We ran r2SCAN0 on Na2BeGeP2 (P3m1) and found that its strong optical absorption onset E_onset at 10 μm⁻¹ is 3.428 eV, its optical reflectivity at a wavelength of 589 nm is 22.56 %, its RI at 589 nm is 2.809, its extinction coefficient κ (λ = 589 nm) is 0.000, its RI at 193 nm is 2.404 and its extinction coefficient κ (λ = 193 nm) is 1.561.

We ran PBE0 on nickel tantalate (NiTa2O6) (P-421m) and found that its strong optical absorption onset E_onset at 10 μm⁻¹ is 5.528 eV, its optical reflectivity at a wavelength of 589 nm is 12.72 %, its RI at 589 nm is 2.109, its extinction coefficient κ (λ = 589 nm) is 0.000, its RI at 193 nm is 2.751 and its extinction coefficient κ (λ = 193 nm) is 0.292.